Crystal & Symmetry & System & Functional & Result \\
\hline
Cs$_{2}$CaF$_{4}$ & I4/mmm, No. 139 & - & DD-r2SCANH with spin-orbit coupling & calculated band gap E$_{g}$ 11.23 eV \\
AcTe$_{2}$Se & Cmcm, No. 63 & no spin & r2SCAN+rVV10 & density 7.37 g cm⁻³; cohesive energy E$_{c}$ 4.36 eV/atom; density of states at the Fermi energy 0.168 per eV per atom \\
Ir$_{6}$GeP$_{2}$ & P$\bar{3}$m1, No. 164 & - & r²SCAN & solar absorption efficiency of a flat surface 31 %; −ε′/ε″ (800 nm) 3.04; 800 nm reflectivity 87 %; T$_{vis}$ (daylight, 10 nm thick film) 45 %; reflectance difference between polarizations at 800 nm 0 points \\
CsLaGeTe4 & P21 & - & r2SCAN+rVV10, at 0 K, by one route & spontaneous electric polarisation (P$_{s}$) 8.3 μC cm⁻² \\
Ag3TaTe4 & P-43m & - & r2SCAN+rVV10 & atomic volume 32.1 Å³ per atom \\
cyanogen chloride (CNCl) & Pmmn, No. 59 & - & r2SCAN+D4 & magnetic moment per atom 0.00 μ_B/atom \\
U$_{3}$Os$_{3}$Sb$_{4}$ & I$\bar{4}$2d, No. 122 & - & r²SCAN & density 13.03 g cm⁻³; cohesive energy E$_{c}$ 5.38 eV/atom; density of states at the Fermi energy 1.227 per eV per atom \\
matlockite-type bismuth oxide iodide & - & - & DD-RSH-CAM with spin-orbit coupling & calculated E$_{g}$^dir − E$_{g}$ (DD-RSH-CAM) 0.08 eV \\